crystal & system & theory & average length of the Os–C bonds [Å] & shortest C···H contact between neighbouring molecules [Å] & shortest H···H contact between neighboring molecules [Å] & shortest C···C contact between neighboring molecules [Å] & shortest Os···C contact between neighbouring molecules [Å] \\
\hline
solid Os(C16H20) (C16H20 has SMILES CC(C)(c1ccc[cH-]1)C(C)(C)c1ccc[cH-]1) & molecular crystal, space group P21/c, 12 formula units per primitive cell, hypothetical packing copied from the Ru analogue & rev-vdW-DF2 & 2.185 & 2.60 & 2.08 & 3.33 & 4.09 \\